Computed values

[PBEsol] BaCa2Zn2Ga2 (space group No. 166) (remark: without LO-TO splitting): highest optical phonon frequency at Γ = 195 cm⁻¹
[TM] MgYSn2 (space group I-42m), neutral Sn vacancy (10-fold site), 32-atom cell, from the pure elements (remark: doubtful: it includes the strain energy of another functional's geometry): defect formation enthalpy ΔH_f = 2.5 eV
[PBEsol] (10-11) V3Ru2Ga2 surface (space group No. 166), film thickness 10.7 Å: E_surf = 2.9 J m⁻²
[PBEsol] (10-10) Mg3La3Ir2Au surface (space group No. 189), film thickness 19.6 Å: E_surf = 1.0 J m⁻²
[r2SCAN] (0001) Ti2V4W3 surface (space group No. 164), film thickness 8.0 Å: average distance from each atom to its closest neighbor = 2.470 angstrom, height difference between the highest and lowest nuclei in the film = 6.420 angstrom, min. internuclear distance = 2.347 angstrom
[PBEsol] Zr6IrBi2 (space group No. 189): average volume per atom = 22 Å^3/atom
[rVV10] (100) SrMgZn2F8 surface (space group No. 65), film thickness 10.1 Å: E_vac − E_CBM = 4.9 eV
[r2SCAN] (110) LaSc2Al3 surface (space group No. 123), film thickness 4.9 Å: mean density of states in a window of roughly ±0.2 eV centred on E_F = 0.681 states/eV per atom
[TM] Pt3Ni5GeSi3 (space group No. 6): mean density of states in a window of roughly ±0.4 eV centred on E_F = 0.239 states/eV per atom
[PBEsol] (010) Ca2Pt2GaSn3 surface (space group No. 8), film thickness 6.6 Å: work function φ = 3.9 eV
[MACE-MPA-0 (machine-learned potential)] K3ZrNb2O9 (space group P-3m1), neutral N interstitial, 30-atom cell, from the pure elements: defect formation enthalpy ΔH_f = 1.6 eV
[PBEsol] Zr3InC (space group No. 12): formation enthalpy = -0.6 eV atom⁻¹
[r2SCAN] Mg2ScNbO6 (space group R3), Cl substituting for O (site 1 of 2), 1 in 24: computed widest band gap in the vicinity of the Fermi level = 3.430 eV, computed energy gap between occupied and unoccupied states = 0.605 eV
[r2SCAN+rVV10] MgMnPd14 (space group P4/mmm), neutral Pd vacancy (site 4 of 5), 32-atom cell, from the pure elements: defect formation enthalpy ΔH_f = 1.5 eV
[PBEsol] C15 ScIr2, neutral missing scandium atom (VSc), 24-atom cell, Ir-rich growth conditions: defect formation enthalpy ΔH_f = 2.0 eV
[HSE06] Al3BP2As2 (space group No. 25), neutral phosphorus-on-boron antisite defect (PB), calculated in a cell of 72 atoms: computed widest band gap in the vicinity of the Fermi level = 0.354 eV, computed energy gap between occupied and unoccupied states = 0.000 eV
[r2SCAN] SrMgPd, (100) film, around 8 angstroms thick, outermost palladium swapped out for gold: work function φ = 3.6 eV
[PBEsol] ScFeC2 (space group No. 129), molybdenum replacing iron (MoFe), on 1 of 8 sublattice sites: a = 3.335 angstrom, lattice parameter c = 7.285 angstrom, mean distance between the dopant and its 4 nearest neighbours = 2.189 angstrom, relative variation of the volume per atom = 2.210 %
[r2SCAN] (10-10) LaRhSn surface (space group No. 189), film thickness 12.8 Å: E_surf = 1.1 J m⁻²
[AM05] HfNi6Sb (space group No. 123), neutral missing antimony atom (VSb), calculated in a cell of 32 atoms: mean density of states in a window of roughly ±0.4 eV centred on E_F = 0.821 states/eV per atom
[MACE-MPA-0 (machine-learned potential)] Pt5Ni4 (space group C2/m), (001) surface, 7.6 Å film: E_surf = 1.9 J m⁻²
[MACE-MPA-0 (machine-learned potential)] TiTaNiAu (space group No. 99), copper replacing nickel (CuNi), on 1 of 8 sublattice sites: energy of substitution = 0.7 eV
[HSE06] In8P3As5 (space group No. 160), neutral phosphorus-on-indium antisite defect (PIn) (site 2 of 8), 48-atom host supercell, chemical potentials taken from the elemental phases (remark: doubtful: it includes the strain energy of another functional's geometry): defect formation enthalpy ΔH_f = 2.8 eV
[PBEsol] (001) Hf2RuAu6 surface (space group No. 12), film thickness 12.4 Å: E_surf = 1.6 J m⁻²